First-principles data

Formula & Symmetry & Method & Bare Drude plasma energy [eV] & Minimum unscreened plasma energy over polarizations [eV] & Lowest plasmon frequency [eV] & −ε1/ε2 at 633 nm & Total solar absorptance of an opaque surface [%] & Daylight transmittance of a 10 nm film [%] \\
\hline
ZnScLa4 & P4/mmm & r²SCAN & 3.40 & 2.19 & 10.59 & 0.44 & 35 & 21 \\